## NbTaNa<sub>2</sub>O<sub>6</sub> (space group P4/mmm)
DFT (PBE) results
average volume per atom: 12.6 Å^3/atom

## α-CdSO4 (space group Pmn21), (100) surface, 9.8 Å film
r2SCANh+D4 results
calculated energy band gap: 4.61 eV

## GeSb<sub>2</sub>Se<sub>2</sub>Te<sub>2</sub> (space group R3m), neutral vacant antimony site (site 2 of 2), 28-atom cell, chemical potentials of the pure elements
DFT (PBE) results
remark: doubtful: it includes the strain energy of another functional's geometry
E<sub>f</sub>: 1.04 eV

## ZrHf<sub>3</sub>O<sub>8</sub> (space group I-42m), neutral hafnium interstitial, 24-atom cell, chemical potentials of the pure elements
DFT (PBEsol) results
remark: doubtful
E<sub>f</sub>: 3.40 eV

## MnCoNi2 (space group F-43m)
DFT (PBEsol) results
lattice constant a: 5.596 Å
density: 8.766 g/cc
mean distance to the closest neighbouring atom: 2.423 Å
minimum nearest-neighbour distance: 2.423 Å

## TiOBr (space group Pmmn), sheet, 2 layers
DFT-LDA results
remark: doubtful
cleaving energy: 0.14 J/m²

## WGeSn(100) surface (space group C2/m), 4.3 Å slab
PET-OMAD-S (machine-learned potential) results
surface formation energy: 1.22 J/m²

## fcc Cu(111) surface, 8.3 Å slab
PW91 results
mean density of states in a window of roughly ±0.2 eV centred on E<sub>F</sub>: 0.332 states/eV per atom

## TiHfGe<sub>2</sub>Te<sub>8</sub>, nanosheet
PBEsol0 results
electron affinity χ: 3.70 eV

## Zn<sub>3</sub>Hg<sub>2</sub>SeTe<sub>4</sub> (space group Imm2)
DFT-LDA results
remark: doubtful: the gap is so narrow that the bands may be crossed or inverted
calculated energy band gap: 0.03 eV

## Ni4SiGeO8 (space group F-43m)
DFT (PBE) results
remark: doubtful
largest single-site spin moment (m<sub>max</sub>): 1.594 Bohr magnetons

## SrPbZrTiO6 (space group Pmm2)
MACE-MPA-0+D3(BJ) (machine-learned potential) results
average volume per atom: 13.7 Å^3/atom